RuSi [Pm-3m] (under a constant hydrostatic pressure of 4 GPa, in shear on (110) along [001], other stresses relaxed, stress and strain counted from the hydrostatic state) was studied in DFT-r2SCAN (remark: past the first instability in r2SCAN), where its bond distance r_Ru–Si (bond with the largest elongation, shear strain 14%) equals 2.723 Å, its bond distance r_Ru–Si (bond with the largest elongation, shear strain 17.5%) equals 2.790 Å, its bond distance r_Ru–Si (bond with the largest elongation, shear strain 21%) equals 2.861 Å, its bond distance r_Ru–Si (bond with the largest elongation, shear strain 24.5%) equals 2.933 Å, its bond distance r_Ru–Si (bond with the largest elongation, shear strain 28%) equals 3.006 Å and its bond distance r_Ru–Si (bond with the largest elongation, shear strain 31.5%) equals 3.078 Å.